Calculated properties

r2SCAN+rVV10 shifted to the HSE06 gap gives C$_{14}$H$_{20}$O$_4$ (space group P-1, no. 2) a refractive index at long wavelengths of 1.64, an electronic permittivity of 2.71, a refractive index at 589 nm of 1.66, a birefringence at long wavelengths of 0.045, a birefringence at 589 nm of 0.048 and a Abbe number of 68.
r2SCAN+rVV10 shifted to the HSE06 gap gives C$_{15}$H$_{16}$O$_4$S (space group P-1, no. 2) a refractive index at long wavelengths of 1.74, an electronic permittivity of 3.04, a refractive index at 589 nm of 1.78, a birefringence at long wavelengths of 0.270, a birefringence at 589 nm of 0.301 and a Abbe number of 25.
r2SCAN shifted to the HSE06 gap + spin-orbit coupling gives C$_3$H$_{10}$I$_3$NO$_3$Pb (space group C2, no. 5) a refractive index at long wavelengths of 2.10, an electronic permittivity of 4.43, a refractive index at 589 nm of 2.47, a birefringence at long wavelengths of 0.207, a birefringence at 589 nm of 0.752 and an onset of direct absorption at 1 per μm of 2.32 eV.
r2SCAN+rVV10 shifted to the HSE06 gap predicts that BrCl$_5$Cs$_2$Ir (space group I4mm, no. 107) has a refractive index at long wavelengths of 2.10, an electronic permittivity of 4.39, a refractive index at 589 nm of 1.97, a birefringence at long wavelengths of 0.207, a birefringence at 589 nm of 0.337 and an onset of direct absorption at 1 per μm of 1.38 eV.
r2SCAN+U shifted to the HSE06 gap predicts that chromium(II) chloride (space group P2$_1$/c, no. 14) has a refractive index at long wavelengths of 1.82, an electronic permittivity of 3.32, a refractive index at 589 nm of 1.86, a birefringence at long wavelengths of 0.098, a birefringence at 589 nm of 0.107 and a Abbe number of 26.
r2SCAN shifted to the HSE06 gap predicts that Cd$_2$O$_5$Te (space group C2/c, no. 15) has a refractive index at long wavelengths of 2.00, an electronic permittivity of 3.99, a refractive index at 589 nm of 2.06, a birefringence at long wavelengths of 0.034, a birefringence at 589 nm of 0.037 and an onset of direct absorption at 1 per μm of 3.21 eV.
r2SCAN shifted to the HSE06 gap gives YO (space group Pmmn) a refractive index at long wavelengths of 3.00, an electronic permittivity of 8.98, a refractive index at 589 nm of 2.53, a birefringence at long wavelengths of 0.162, a birefringence at 589 nm of 0.985 and an onset of direct absorption at 1 per μm of 0.92 eV.
r2SCAN shifted to the HSE06 gap predicts that BaF$_8$Re (space group P4/nmm, no. 129) has a refractive index at long wavelengths of 1.69, an electronic permittivity of 2.86, a refractive index at 589 nm of 1.71, a birefringence at long wavelengths of 0.039, a birefringence at 589 nm of 0.038 and a Abbe number of 45.
r2SCAN shifted to the HSE06 gap predicts that Cu2TeSe3 (space group Cc) has a refractive index at long wavelengths of 3.63, an electronic permittivity of 13.2, a refractive index at 589 nm of 4.19, a birefringence at long wavelengths of 0.386, a birefringence at 589 nm of 0.578 and an onset of direct absorption at 1 per μm of 1.50 eV.
r2SCAN+rVV10 shifted to the HSE06 gap predicts that AgBaPuTe$_3$ (space group Cmcm, no. 63) has a refractive index at long wavelengths of 2.78, an electronic permittivity of 7.74, a refractive index at 589 nm of 2.88, a birefringence at long wavelengths of 0.109, a birefringence at 589 nm of 0.109 and an onset of direct absorption at 1 per μm of 1.61 eV.
r2SCAN shifted to the HSE06 gap gives cobalt mercury thiocyanate (space group I-4, no. 82) a refractive index at long wavelengths of 1.97, an electronic permittivity of 3.89, a refractive index at 589 nm of 2.06, a birefringence at long wavelengths of 0.190, a birefringence at 589 nm of 0.232 and a Abbe number of 15.
r2SCAN shifted to the HSE06 gap predicts that Al$_4$Ba$_6$La$_2$O$_{15}$ (space group P2/c, no. 13) has a refractive index at long wavelengths of 1.84, an electronic permittivity of 3.39, a refractive index at 589 nm of 1.87, a birefringence at long wavelengths of 0.019, a birefringence at 589 nm of 0.020 and a Abbe number of 43.
r2SCAN shifted to the HSE06 gap + spin-orbit coupling predicts that H$_6$IrKSr (space group F-43m, no. 216) has a refractive index at long wavelengths of 1.86, an electronic permittivity of 3.47, a refractive index at 589 nm of 1.90, a Abbe number of 32, an onset of direct absorption at 1 per μm of 4.92 eV and a theoretical onset above band gap of 0.71 eV.
r2SCAN+rVV10 shifted to the HSE06 gap gives Sr2CuAgSb2 (space group P-6m2) a refractive index at long wavelengths of 3.39, an electronic permittivity of 11.5, a refractive index at 589 nm of 4.41, a birefringence at long wavelengths of 0.486, a birefringence at 589 nm of 0.654 and an onset of direct absorption at 1 per μm of 1.48 eV.
r2SCAN shifted to the HSE06 gap + spin-orbit coupling predicts that AtBrGe (space group P3m1, no. 156) has a refractive index at long wavelengths of 2.90, an electronic permittivity of 8.42, a refractive index at 589 nm of 3.54, a birefringence at long wavelengths of 0.278, a birefringence at 589 nm of 0.663 and an onset of direct absorption at 1 per μm of 2.01 eV.
r2SCAN+rVV10 shifted to the HSE06 gap gives N$_3$O$_9$Yb (space group P2$_1$/c, no. 14) a refractive index at long wavelengths of 1.66, an electronic permittivity of 2.77, a refractive index at 589 nm of 1.69, a birefringence at long wavelengths of 0.130, a birefringence at 589 nm of 0.140 and a Abbe number of 38.
r2SCAN shifted to the HSE06 gap gives Ba2IrNbO6 (space group Fm-3m) a refractive index at long wavelengths of 2.42, an electronic permittivity of 5.86, a refractive index at 589 nm of 2.55, a Abbe number of 13, an onset of direct absorption at 1 per μm of 3.68 eV and a theoretical onset above band gap of 0.73 eV.
r2SCAN shifted to the HSE06 gap + spin-orbit coupling gives BiInSe$_5$Sn$_2$ (space group Cmc2$_1$, no. 36) a refractive index at long wavelengths of 3.79, an electronic permittivity of 14.4, a refractive index at 589 nm of 4.60, a birefringence at long wavelengths of 0.447, a birefringence at 589 nm of 0.504 and an onset of direct absorption at 1 per μm of 1.12 eV.
r2SCAN+U+rVV10 shifted to the HSE06 gap gives NH$_4$MnPO$_4$·H$_2$O (space group Pnma, no. 62) a refractive index at long wavelengths of 1.60, an electronic permittivity of 2.57, a refractive index at 589 nm of 1.62, a birefringence at long wavelengths of 0.025, a birefringence at 589 nm of 0.026 and a Abbe number of 69.
r2SCAN shifted to the HSE06 gap predicts that Ba$_5$Bi$_2$O$_{11}$ (space group C2, no. 5) has a refractive index at long wavelengths of 1.98, an electronic permittivity of 3.91, a refractive index at 589 nm of 2.03, a birefringence at long wavelengths of 0.048, a birefringence at 589 nm of 0.052 and an onset of direct absorption at 1 per μm of 3.14 eV.
r2SCAN+rVV10 shifted to the HSE06 gap predicts that CaCl$_6$Pd (space group P-31c, no. 163) has a refractive index at long wavelengths of 2.11, an electronic permittivity of 4.46, a refractive index at 589 nm of 2.32, a birefringence at long wavelengths of 0.031, a birefringence at 589 nm of 0.051 and a Abbe number of 5.3.
r2SCAN shifted to the HSE06 gap predicts that Nd$_2$O$_6$Te (space group P2$_1$2$_1$2$_1$, no. 19) has a refractive index at long wavelengths of 1.91, an electronic permittivity of 3.63, a refractive index at 589 nm of 1.93, a birefringence at long wavelengths of 0.018, a birefringence at 589 nm of 0.019 and a Abbe number of 46.
r2SCAN shifted to the HSE06 gap predicts that In$_2$O$_9$Ra$_3$U (space group P-3m1, no. 164) has a refractive index at long wavelengths of 2.03, an electronic permittivity of 4.14, a refractive index at 589 nm of 2.08, a birefringence at long wavelengths of 0.013, a birefringence at 589 nm of 0.015 and a Abbe number of 29.
r2SCAN shifted to the HSE06 gap predicts that Ba2RuO5(OH) (space group Cm) has a refractive index at long wavelengths of 2.40, an electronic permittivity of 5.78, a refractive index at 589 nm of 2.46, a birefringence at long wavelengths of 0.315, a birefringence at 589 nm of 0.362 and an onset of direct absorption at 1 per μm of 1.41 eV.